Simulation summary

BeCdSe2 (Pmn21), Au substituting for Be, 1 in 8 / PET-MAD-S 1.6+D3(BJ) (machine-learned potential) / ΔE_sub 2.35 eV
tetragonal Pd₄NiIn₅ (P4/mmm), (110) facet, 4.5 Å thick / DFT-LDA (remark: doubtful: it includes the strain energy of another functional's geometry) / E_surf 1.23 J/m2
monoclinic hafnium disilicide (C2/c) / r2SCAN+rVV10+SOC / DOS within ~0.4 eV of EF 0.239 states/eV per atom
sylvanite (AuAgTe₄), Se on the Te site (4-fold site), dopant: Se, 12.5% / r2SCAN+rVV10 / theoretical HOMO-LUMO energy gap ΔEHL 0.000 eV